DFT results

- Mg2HfTiN4 (space group P2/m), +0.5% uniaxial strain along [001]: B3PW91 calculated band gap 2.00 eV
- Zn₃N₂ (zinc nitride) (space group C2/m): hybrid DFT (HSE06) enthalpy of formation 0.18 eV atom⁻¹; vs experiment: Zn3N2 (Ia-3): formation enthalpy = -5.4 kcal/mol (298.15 K)
- PbB2HfS6 (space group R-3): DFT-PBEsol enthalpy of formation -0.70 eV atom⁻¹
- Al₅InAs₆ (aluminum indium arsenide) (space group P3̄1m), uniaxially strained by -2% along [11̄00]: SCAN D(E) averaged from about 0.4 eV below to about 0.4 eV above EF 0.275 states/eV per atom
- Ge₅SSeTe₃ (space group Cm), -2% (001) biaxial strain: PET-OMAD-S (machine-learned potential) atomic volume 23.6 Å³/atom
- SrK₂GeCl₆ (space group R3): hybrid DFT (HSE06) (remark: doubtful) effective mass of electrons 0.94 m0
- LaIrP (lanthanum iridium phosphide) (space group I4₁md): DFT-PBEsol atomic volume 20.1 Å³/atom
- Ir₂Al₂Ge (iridium aluminum germanide) (space group P3̄m1): DFT (r2SCAN) lowest q = 0 optical phonon frequency ν_opt (minus sign if imaginary) 121.1 cm^-1